Computed values

When RuSi2 [Cmce] is calculated with r²SCAN shifted to the HSE06 gap, the refractive index along the a axis at 589 nm is 5.14, the refractive index along the b axis at 589 nm is 5.15 and the real part of the refractive index for E ∥ c at 589 nm is 5.47.
We ran r²SCAN shifted to the HSE06 gap on AgPbInF6 [P42nm] and found that its no(589 nm) is 1.62 and its real part of the refractive index for E ∥ c at 589 nm is 1.65.
We ran r²SCAN+rVV10 shifted to the HSE06 gap on C11H13BrO3 [C2] and found that its n (λ = 589 nm, E at 43° to a) is 1.58, its refractive index along the b axis at 589 nm is 1.73 and its refractive index n for 589 nm light polarised at 10° to the c axis is 1.86.
We ran r²SCAN shifted to the HSE06 gap on CaMoN3 [C2/m] and found that its RI at 589 nm (almost normal to the bc plane) is 2.55, its refractive index along the b axis at 589 nm is 3.10 and its refractive index n for 589 nm light polarised at 4° to the c axis is 3.21.
We ran r²SCAN shifted to the HSE06 gap on MgV2Rh3Sb3 [Cc] and found that its refractive index n for 589 nm light polarised at 32° to the c axis is 5.43, its refractive index along the b axis at 589 nm is 5.52 and its n (λ = 589 nm, E at 52° to a) is 5.74.
When C22H16Ag4N14O12 [P-1] is calculated with r²SCAN+rVV10 shifted to the HSE06 gap, the n (λ = 589 nm, E at 37° to a) is 1.65, the refractive index (589 nm, nearly ⊥ ab plane) is 1.96 and the 589 nm refractive index along an indicatrix axis inclined at 18° to b is 2.02.
When Rb2Tl2CdF6 [C2/m] is calculated with r²SCAN shifted to the HSE06 gap, the refractive index along the b axis at 589 nm is 1.66, the n (λ = 589 nm, E at 53° to a) is 1.66 and the refractive index n for 589 nm light polarised at 37° to the c axis is 1.68.
When Ba3CuSb2O9 [C2/m] is calculated with r²SCAN shifted to the HSE06 gap, the refractive index along the b axis at 589 nm is 2.22, the refractive index n for 589 nm light polarised at 4° to the c axis is 2.23 and the RI at 589 nm (almost normal to the bc plane) is 2.32.